First-principles data

Compound, Space group, Functional, Mean distance from the Mo site to its 4 nearest neighbours [Å]
MoZr2Si2, C2/m, r²SCAN, 2.501
Ti4MoNbSi2C8, Pm, r²SCAN, 1.998
Mo2La2C3, C2/m, r²SCAN, 2.073